Computed values

According to r²SCAN, Hf3Pd2Zn (space group P4mm, #99) has a states at Fermi level with spin-orbit coupling of 0.54 per eV per atom. At the r²SCAN level, Ti2Nb4Mo3 (space group P-3m1, #164) shows a formation energy of -0.04 eV per atom. According to r²SCAN, Ba2LaZrO6 (space group C2/m, #12) has a mean Bader charge (Ba) of 1.58 e, a mean Bader charge (La) of 2.09 e, a mean Bader charge (Zr) of 2.63 e and a mean Bader charge (O) of -1.31 e. At the r²SCAN level, 119Sn Mössbauer spectroscopy of Ag6Ga8Sn (space group R-3, #148) shows an isomer shift against CaSnO3 or SnO2 (Sn) of 2.76 mm/s, a quadrupole splitting (Sn) of -1.43 mm/s, a field gradient Vzz (Sn) of 17.2 ×10²¹ V/m² and a field gradient's asymmetry (Sn) of 0.00. At the r²SCAN+U level, Ra2Cu2AmNbO8 (space group P4/mmm, #123) shows a mean Bader basin volume (Ra) of 24.5 Å³, a mean Bader basin volume (Cu) of 10.4 Å³, a mean Bader basin volume (Am) of 16.1 Å³, a mean Bader basin volume (Nb) of 8.7 Å³ and a mean Bader basin volume (O) of 12.4 Å³. According to r²SCAN, BaSr2Ge4 (space group Immm, #71) has a colour CIELAB (L*) of 67, a colour CIELAB (a*) of -1, a colour CIELAB (b*) of -8 and a colour CIELAB (C*) of 8. At the r²SCAN level, NaAcCd2O4 (space group I4/mmm, #139) shows a mean Bader charge (Na) of 0.86 e, a mean Bader charge (Cd) of 1.18 e, a mean Bader charge (Ac) of 2.18 e and a mean Bader charge (O) of -1.35 e. According to r²SCAN, FeNiPt4 (space group Cmmm) has an absorption of a small sphere in water (400 to 700 nm) of 12 μm²/μm³ and an absorption of a small sphere in water (700 to 1350 nm) of 3.1 μm²/μm³. At the r²SCAN+rVV10 level, BaPdSe2 (space group Cmcm, #63) shows an elastic constant (C11) of 75.8 GPa, an elastic constant (C12) of 30.5 GPa, an elastic constant (C13) of 24.3 GPa, an elastic constant (C22) of 78.8 GPa, an elastic constant (C23) of 24.0 GPa and an elastic constant (C33) of 71.7 GPa. According to r²SCAN, CuInTiSe3 (space group P2_1/m, #11) has an elastic constant (C11) of 41.8 GPa, an elastic constant (C12) of 19.6 GPa, an elastic constant (C13) of 31.3 GPa, an elastic constant (C22) of 95.1 GPa, an elastic constant (C23) of 24.0 GPa and an elastic constant (C33) of 65.3 GPa. According to r²SCAN, Li4Ti3S8 (space group R-3m) has an electron density of states mass of 1.5 m_e, an effective density of conduction states at 300 K of 4.4e+19 per cm³, a distance to the next conduction band of 0.00 eV, a hole mass of 0.47 m_e, a hole density of states mass of 1.4 m_e and an effective density of valence states at 300 K of 4e+19 per cm³. According to r²SCAN, Ba3SrIn2 (space group Pmc2_1, #26) has a states at the Fermi level of 1.04 per eV per atom.